{"formula": "Ni3Pd5", "sg": "P4/mmm, #123", "case": "silver incorporated on the nickel sublattice (Ag_Ni) (site 1 of 2), Ag doping level: 16.7%", "xc": "PBEsol+DMFT", "largest persistent d-electron local moment in the paramagnet [μB]": 0.851, "largest instantaneous d-shell magnetic moment [μB]": 1.062}
{"formula": "Zr2Ir2FeCo", "sg": "C2/m", "xc": "r²SCAN", "magnetization M [Bohr magnetons per atom]": 0.69}
{"formula": "Fe3Nb2Si", "sg": "P63/mmc, #194", "case": "manganese incorporated on the iron sublattice (Mn_Fe), 1/18 substitution", "xc": "PBEsol", "remark": "doubtful", "electronic DOS in a window of about ±0.4 eV centered on the Fermi energy [states/eV per atom]": 0.999, "spin polarisation near the Fermi level [%]": -2.11, "net μ_spin per cell [μB]": 0.247, "maximum atom-resolved spin moment [μB]": 1.507}
{"formula": "NbMo5", "sg": "C2/m", "case": "Hf substituting for Nb, 1 in 6", "xc": "HSE03", "electronic DOS in a window of about ±0.4 eV centered on the Fermi energy [states/eV per atom]": 0.482}
{"formula": "Pt2Hf3Se10", "sg": "C2/m, #12", "xc": "HSE06+D3", "mean layer spacing [angstrom]": 6.305}
{"formula": "Sr2As", "sg": "I4/mmm, #139", "case": "(100) slab, t_film = 11.9 Å", "xc": "PBEsol+D3(BJ)", "remark": "doubtful: it includes the strain energy of another functional's geometry", "specific surface energy [J/m^2]": 0.75}
{"formula": "LaPTe", "sg": "Pnma", "xc": "SevenNet-l3i5 (machine-learned potential)", "enthalpy of formation [eV per atom]": -1.26}
{"formula": "CuAuRh2Mg4", "sg": "R-3m, #166", "case": "tin incorporated on the magnesium sublattice (Sn_Mg) (14-fold site), 1/16 substitution", "xc": "HSE12s", "electronic DOS in a window of about ±0.4 eV centered on the Fermi energy [states/eV per atom]": 0.329}